DFT results

crystal & symmetry & case & theory & remark & result \\
\hline
V_O–H complex near the a-Al2O3/bixbyite In2O3(001) interface & - & 0.0 Å into the amorphous Al2O3 from interface 2 & HISS & one site in one model; the defect moves or rebonds away from this site; the passivant doesn't stay bonded at the defect; its depth differs with its charge; not checked against measurements & energy released on binding a free H atom with the Fermi level at the bottom of the conduction band of bixbyite In2O3 3.02 eV \\
argutite (GeO2) & - & vacancy-Sb pair (V(Ge)–Sb(Ge)), charge -2, spin 1/2, about C1 symmetry, nucleus: O with 3 Ge at 1.88 to 1.93 Å, 2.47 Å from the atom with the most spin & HSE06 & - & p-orbital spin population in the atom's PAW sphere 0.065 electrons \\
amorphous gallium-zinc oxide (1:1 Ga:Zn) & - & Ga atom (with a share of the trapped electrons; neighbours O at 1.89, 1.92 and 1.96 Å; nearest metal Ga at 2.63 Å; 1.49 Å from the defect) at an O vacancy (charge 0; the missing O was bonded to 2 Ga and 1 Zn; nearest metals Ga at 1.5 Å, Ga at 1.6 Å, Zn at 2.3 Å, Zn at 3.3 Å and Ga at 3.6 Å) & LAK on r2SCAN geometries & such values missed their lab check; a learned potential made the glass & gallium-71 quadrupolar coupling C_Q -22.0 MHz; quadrupole asymmetry parameter η 0.61 \\
adsorbed atomic W on Si/W-terminated WSi2(110) (C11b phase) & - & ideal cut & r2SCAN + transition-state theory with r2SCAN vibrations & this method missed its lab check on pure metals' adatoms; its lowest form is W on Si's site plus Si adatom; uses lower magnetic states in which it wasn't relaxed; this ideal face wouldn't be stable in equilibrium & log10 of the [-110]-direction defect diffusion coefficient in cm²/s at 300 °C -23.2 \\
pristine Ir(111) surface & - & reaction WF6 → WF5* + F* (dissociative adsorption), 1.02 nm² cell & transition-state theory on rev-vdW-DF2//r2SCAN+rVV10 & r2SCAN+rVV10 missed its lab check on barriers; the saddle may be that of another motion & log10 of the reaction rate per free site in s⁻¹ from the gas at 1 Torr and 100 °C -7.2; log10 of the reaction rate per free site in s⁻¹ from the gas at 1 Torr and 200 °C -5.4; log10 of the reaction rate per free site in s⁻¹ from the gas at 1 Torr and 300 °C -4.2; log10 of the reaction rate per free site in s⁻¹ from the gas at 1 Torr and 400 °C -3.4; log10 of the surface reaction rate constant in s⁻¹, starting from the adsorbed state, at 100 °C 0.7; log10 of the surface reaction rate constant in s⁻¹, starting from the adsorbed state, at 200 °C 3.0 \\
bare GaP(110) & - & reaction H2O(g) → OH* + H* (dissociative adsorption; OH goes to the Ga atom and H to the P atom) at two bonded surface atoms (bare Ga and bare P), 1.25 nm² cell & transition-state theory on r2SCAN+rVV10 & this method missed its lab check on barriers & log10 of the reaction rate per free site (s⁻¹) from the gas phase at 1 Torr and 400 °C -0.3; log10 of the reaction rate per free site (s⁻¹) from the gas phase at 1 Torr and 550 °C 0.3; log10 of the reaction rate per free site (s⁻¹) from the gas phase at 1 Torr and 700 °C 0.7; base-10 logarithm of the forward reaction rate constant (s⁻¹) from the adsorbed complex at 400 °C 2.8; base-10 logarithm of the forward reaction rate constant (s⁻¹) from the adsorbed complex at 550 °C 4.7; base-10 logarithm of the forward reaction rate constant (s⁻¹) from the adsorbed complex at 700 °C 6.0 \\
triclinic ordered GeSe0.75S0.25 & P-1 & W atom occupying a Ge lattice site (W(Ge)), an ordered alloy, on the 2i site with 1 S + 2 Se neighbours at a mean 2.53 Å & r2SCAN+rVV10 with HSE06 band edges & a charge may not be stable & ZPL for capture of a valence-band hole (initial charge state -1) 0.84 eV; E_rel (h⁺ capture at q = -1) 0.24 eV; average phonon energy for hole capture in charge state -1 25 meV; lower limit of the Huang-Rhys parameter for hole capture at q = -1 9.6; classical barrier height E_b for nonradiative h⁺ capture at q = -1 0.38 eV; full width at half maximum of the emission band at 300 K for hole capture at charge -1 0.27 eV \\
H loss from SiH3Cl* to give SiH2Cl* and H* on the Si-terminated (10-12) facet of NbSi2 already carrying 6.5 Br adatoms per nm² & - & 1.53 nm² cell & optB88-vdW//rev-vdW-DF2 & the same calculation in rev-vdW-DF2 missed its lab check on clean surfaces' barriers; the surface itself rearranges; the layer rearranges into a higher form than its reference, and a lower one may exist; getting through the layer probably has a higher barrier & barrier height from the adsorbed reactant to the transition state 0.96 eV; activation barrier for the back reaction starting from separately adsorbed products 0.67 eV; E_a,app (from the gas-phase reactant) 0.58 eV \\